formula; case; theory; remark; Arrhenius Ea for molecular desorption at 250 °C [eV]; log10[k_des,mol (s⁻¹)] at 150 °C; log10[k_des,mol (s⁻¹)] at 250 °C; log10[k_des,mol (s⁻¹)] at 350 °C
methylated amorphous SiO₂ with 2.8 Si-CH₃/nm² and 1.4 OH/nm² (model of SiOCH); "tricarbonyl(trimethylenemethane)ruthenium adsorbed on a full inhibitor layer of butylphosphonic acid (bound by BuPO3H2 + OH* → PC4H10O3* + H2O; 0.7 per nm²), in-plane cell area 1.45 nm²"; transition-state theory on optB88-vdW//r²SCAN+rVV10; "not checked against measurements; one patch of a glass that a learned potential made; the slab may have a lower form; with estimated vibrations"; 0.67; 9.6; 11.1; 12.2